Simulation summary

PdAu2 [Cmcm, orthorhombic]
functional: DFT-LDA
calculated band gap: 0.0 eV

Pb3ZrTi2O9 [Pmm2, orthorhombic], -2% (100) biaxial strain
functional: DFT (PBEsol)
remark: doubtful
electron effective mass m*: 1.00 m_0

SiMoN2 [P3m1, trigonal]
functional: PET-OMat-S (machine-learned potential)
elastic stiffness coefficient c44: 109.2 GPa
polycrystalline Poisson's ratio ν (Hill average): 0.279
longitudinal wave velocity of the polycrystalline aggregate: 8.200 km/s
polycrystalline transverse sound velocity: 4.542 km/s
Debye temperature from elastic constants: 686.6 K

AuCu9Sn2 [P3m1, trigonal]
functional: SevenNet-l3i5 (machine-learned potential)
Hill shear modulus: 15.68 GPa
Young's modulus E in the Hill approximation: 44.38 GPa
elastic stiffness coefficient c11: 113.7 GPa
elastic stiffness coefficient c12: 93.81 GPa
elastic stiffness coefficient c13: 66.21 GPa
elastic stiffness coefficient c33: 111.4 GPa

In2GaPAs2 [Imm2]
functional: MACE-MPA-0 (machine-learned potential)
volume per atom: 27 A^3/atom

Hg2P3Cl [C2/c, monoclinic], [100] axis strained uniaxially by +0.8%
functional: DFT (PBEsol)
d_max from Hg to its first coordination shell: 2.469 Å
mean ε_trans: -0.314 %

Si3C5 [P-43m, cubic]
functional: DFT (PBEsol)
remark: without LO-TO splitting
top zone-centre optical mode: 894 1/cm

FeSb [P63/mmc]
functional: DFT-LDA
total magnetic moment per atom: 0.5 μB/atom

ordered Cd0.5Zn0.5S [P-4m2, tetragonal], +1% biaxial strain in (110), no Poisson relaxation
functional: HSE06@PBE
calculated band gap: 2.2 eV

Na2KS3 [Amm2]
functional: DFT (PBE)
volumetric mass density: 1.939 g/cm^3
⟨dNN⟩: 2.564 Å
cell parameter a: 5.642 Å
cell length b: 13.72 Å
c-axis lattice parameter: 8.021 Å
mean bond length between the K site and its 6 nearest neighbours: 3.140 Å

Na2HgO2 [I4/mmm, tetragonal], sheared by +3.6% between the [100] and [001] axes
functional: DFT-LDA
energy relative to the unstrained structure: 0.522 meV/atom
τ: 0.412 GPa

GeC [P6_3/mmc, hexagonal]
functional: DFT-LDA
heat of formation: 0.9 eV atom⁻¹